Computed values

compound  system  functional  remark  pseudocubic short-axis length [Å]  second-longest pseudocubic lattice parameter [Å]  length of the longest pseudocubic cell edge [Å]
Y-substituted m-phase HfO₂ (P21/c) with an Y cation fraction of 6.25% and a compensating O-vacancy fraction of 1.56%  in-plane cell vectors of the polar phase's (001) plane scaled by -1% biaxial strain, own orientation of lowest energy, one special quasi-random Hf₃₀Y₂O₆₃ cell  DFT (LDA)  not checked against measurements  4.943  5.142  5.271
tetragonal (P42/nmc) ZrO2  clamped to the polar phase's (001) plane at -3% biaxial strain, in its own lowest orientation  DFT-r2SCAN  not checked against measurements  4.920  5.127  5.269
P21/c ZrO₂ with 12.5% of the cations replaced by Ce  in-plane cell vectors of the polar phase's (001) plane scaled by -2% biaxial strain, own orientation of lowest energy, one special quasi-random Zr₂₈Ce₄O₆₄ cell  DFT-PBEsol  not checked against measurements; the monoclinic phase is strongly distorted  5.000  5.184  5.448
antipolar orthorhombic Pbca ZrO₂ with a germanium cation fraction of 9.38%  relaxed lattice parameters and positions (zero stress), one Zr₂₉Ge₃O₆₄ SQS, no configurational averaging  r²SCAN+rVV10  not checked against measurements  5.011  5.072  5.225
defective monoclinic HfO₂ (P21/c) containing non-charge-compensated O vacancies, 1.56% of O sites  epitaxially matched to polar-phase (001) at 0% in-plane biaxial strain, oriented to minimize its own energy, Hf₃₂O₆₃ cell  r²SCAN+rVV10  not checked against measurements  5.017  5.230  5.233
t-HfO₂:Sc (P42/nmc) with 6.25% Sc on the cation sublattice and 1.56% charge-compensating V_O on the O sublattice  in-plane cell vectors of the polar phase's (001) plane scaled by -3% biaxial strain, own orientation of lowest energy, one special quasi-random Hf₃₀Sc₂O₆₃ cell  DFT (LDA)  not checked against measurements  4.827  5.019  5.127
t-ZrO₂:Ga (P42/nmc) with 6.25% Ga on the cation sublattice and 1.56% charge-compensating V_O on the O sublattice  in-plane cell vectors of the polar phase's (001) plane scaled by -3% biaxial strain, own orientation of lowest energy, one special quasi-random Zr₃₀Ga₂O₆₃ cell  r²SCAN+rVV10  not checked against measurements  4.899  5.103  5.243
tetragonal (P42/nmc) Hf0.5Zr0.5O2 with Sb on 6.25% of the cation sites and compensating vacancies on 1.56% of the O sites  stress-free, one quasi-random Hf15Zr15Sb2O63 cell  DFT-HSE06  not checked against measurements; the tetragonal cell is distorted, and is tetragonal only on average  5.088  5.101  5.222
antipolar orthorhombic HfO₂ (space group Pbca) with substitutional calcium at 3.12% of cation sites, charge-compensating vacancies at 1.56% of O sites and uncompensated vacancies at another 1.56% of O sites  relaxed lattice parameters and positions (zero stress), one Hf₃₁CaO₆₂ SQS, no configurational averaging  DFT-r2SCAN  not checked against measurements  5.007  5.076  5.230
Ca-substituted m-phase Hf₀.₅Zr₀.₅O₂ (P21/c) with a Ca cation fraction of 6.25% and a compensating O-vacancy fraction of 3.12%  in-plane cell vectors of the polar phase's (001) plane scaled by 0% biaxial strain, own orientation of lowest energy, one special quasi-random Hf₁₅Zr₁₅Ca₂O₆₂ cell  DFT (LDA)  not checked against measurements  5.002  5.201  5.246
Gd-doped antipolar orthorhombic Pbca Hf₀.₅Zr₀.₅O₂ with 6.25% Gd on the cation sites and 1.56% charge-compensating O vacancies on the O sites  in-plane cell vectors of the polar phase's (111) plane scaled by +1% biaxial strain, own orientation of lowest energy, one special quasi-random Hf₁₅Zr₁₅Gd₂O₆₃ cell  r²SCAN+rVV10  not checked against measurements  5.059  5.115  5.276
Nd-substituted m-phase ZrO₂ (P21/c) with a Nd cation fraction of 12.5% and a compensating O-vacancy fraction of 3.12%  relaxed lattice parameters and positions (zero stress), one Zr₂₈Nd₄O₆₂ SQS, no configurational averaging  DFT-PBEsol  not checked against measurements  5.192  5.250  5.338
monoclinic (P21/c) HfO2 with Si on 6.25% of the cation sites, with the dopants filling adjacent cation planes in turn, normal to the polar phase's c axis  stress-free, Hf30Si2O64 cell  DFT-PBEsol  not checked against measurements  5.069  5.115  5.296
monoclinic P21/c Hf₀.₅Zr₀.₅O₂ co-doped with Gd (12.5%) and Ta (12.5%) on the cation sublattice  relaxed lattice parameters and positions (zero stress), one Hf₁₂Zr₁₂Gd₄Ta₄O₆₄ SQS, no configurational averaging  DFT-PBEsol  not checked against measurements  5.133  5.228  5.295
vacancy-compensated Al-doped Pca2₁ Hf₀.₅Zr₀.₅O₂, Al on 6.25% of cation sites and vacancies on 1.56% of O sites  in-plane cell vectors of the polar phase's (001) plane scaled by -2% biaxial strain, own orientation of lowest energy, one special quasi-random Hf₁₅Zr₁₅Al₂O₆₃ cell  DFT-PBEsol  not checked against measurements  4.914  5.126  5.248
P21/c ZrO₂ co-doped with 3.12% La and 3.12% Al on the cation sublattice, charge-compensated by vacancies on 1.56% of O sites  relaxed lattice parameters and positions (zero stress), one Zr₃₀LaAlO₆₃ SQS, no configurational averaging  r²SCAN+rVV10  not checked against measurements  5.137  5.209  5.317
monoclinic (P21/c) Hf0.5Zr0.5O2 with Eu on 18.8% of the cation sites and compensating vacancies on 4.69% of the O sites  stress-free, one quasi-random Hf13Zr13Eu6O61 cell  DFT-PBEsol  not checked against measurements  5.201  5.227  5.338
antipolar orthorhombic (Pbca) Hf0.5Zr0.5O2 with Si on 3.12% of the cation sites and uncompensated vacancies on 1.56% of the O sites  stress-free, one quasi-random Zr16Hf15SiO63 cell  DFT-r2SCAN  not checked against measurements  5.013  5.066  5.234
non-polar orthorhombic (Pbcn) HfO2 with La on 3.12% of the cation sites, Gd on 3.12% of the cation sites and compensating vacancies on 1.56% of the O sites  stress-free, one quasi-random Hf30LaGdO63 cell  r²SCAN+rVV10  not checked against measurements  4.960  5.212  5.661
P21/c HfO₂ with 3.12% of the cations replaced by Si  relaxed lattice parameters and positions (zero stress), one Hf₃₁SiO₆₄ SQS, no configurational averaging  DFT-r2SCAN  not checked against measurements  5.105  5.149  5.318
Lu-substituted m-phase Hf₀.₅Zr₀.₅O₂ (P21/c) with a Lu cation fraction of 6.25% and a compensating O-vacancy fraction of 1.56%  in-plane cell vectors of the polar phase's (111) plane scaled by +2% biaxial strain, own orientation of lowest energy, one special quasi-random Hf₁₅Zr₁₅Lu₂O₆₃ cell  r²SCAN+rVV10  not checked against measurements  4.977  5.129  5.320
HfO₂:Ta,N (P21/c monoclinic) with 3.12% cation-site Ta and 1.56% anion-site N  relaxed lattice parameters and positions (zero stress), one Hf₃₁TaO₆₃N SQS, no configurational averaging  DFT-HSE06  not checked against measurements  5.122  5.168  5.302
Er-substituted m-phase HfO₂ (P21/c) with an Er cation fraction of 6.25% and a compensating O-vacancy fraction of 1.56%  relaxed lattice parameters and positions (zero stress), one Hf₃₀Er₂O₆₃ SQS, no configurational averaging  DFT-PBEsol  not checked against measurements  5.129  5.183  5.294
Sc-Nb co-doped Pbcn HfO₂ (3.12 cat.% Sc, 3.12 cat.% Nb)  relaxed lattice parameters and positions (zero stress), one Hf₃₀ScNbO₆₄ SQS, no configurational averaging  DFT-r2SCAN  not checked against measurements  4.899  5.216  5.736
monoclinic P21/c Hf₀.₅Zr₀.₅O₂ co-doped with In (6.25%) and Ta (6.25%) on the cation sublattice  relaxed lattice parameters and positions (zero stress), one Hf₁₄Zr₁₄In₂Ta₂O₆₄ SQS, no configurational averaging  DFT-PBEsol  not checked against measurements  5.109  5.189  5.281
centrosymmetric orthorhombic (Pbcn) HfO₂ with Ba dopants on 3.12% of the metal sites and dopant-compensating vacancies on 1.56% of the O sites  in-plane cell vectors of the polar phase's (001) plane scaled by 0% biaxial strain, own orientation of lowest energy, one special quasi-random Hf₃₁BaO₆₃ cell  DFT-r2SCAN  not checked against measurements  5.033  5.269  5.646
Sn:ZrO₂, monoclinic P21/c, with Sn on 3.12% of cation sites and uncompensated V_O on 1.56% of O sites  relaxed lattice parameters and positions (zero stress), one Zr₃₁SnO₆₃ SQS, no configurational averaging  DFT (LDA)  not checked against measurements  5.070  5.193  5.232
Gd-doped antipolar orthorhombic Pbca ZrO₂ with 6.25% Gd on the cation sites and 1.56% charge-compensating O vacancies on the O sites  in-plane cell vectors of the polar phase's (001) plane scaled by -3% biaxial strain, own orientation of lowest energy, one special quasi-random Zr₃₀Gd₂O₆₃ cell  DFT (LDA)  not checked against measurements  4.891  5.059  5.277
tetragonal (P42/nmc) ZrO2 with Cd on 9.38% of the cation sites and compensating vacancies on 4.69% of the O sites  stress-free, one quasi-random Zr29Cd3O61 cell  DFT-PBEsol  not checked against measurements; the tetragonal cell is distorted, and is tetragonal only on average  5.087  5.117  5.128
t-HfO₂:Cd (P42/nmc) with 3.12% Cd on the cation sublattice and 1.56% charge-compensating V_O on the O sublattice  relaxed lattice parameters and positions (zero stress), one Hf₃₁CdO₆₃ SQS, no configurational averaging  DFT-r2SCAN  not checked against measurements; the tetragonal cell is distorted, and is tetragonal only on average; the atoms moved further after the cell was relaxed, which leaves some stress  5.074  5.074  5.199
monoclinic (P21/c) Hf0.5Zr0.5O2 with Ti on 6.25% of the cation sites  clamped to the polar phase's (001) plane at +3% biaxial strain, in its own lowest orientation, one quasi-random Hf15Zr15Ti2O64 cell  DFT-r2SCAN  not checked against measurements  5.088  5.181  5.423
P21/c ZrO₂ co-doped with 6.25% Y and 6.25% Ga on the cation sublattice, charge-compensated by vacancies on 3.12% of O sites  relaxed lattice parameters and positions (zero stress), one Zr₂₈Y₂Ga₂O₆₂ SQS, no configurational averaging  r²SCAN+rVV10  not checked against measurements  5.158  5.212  5.286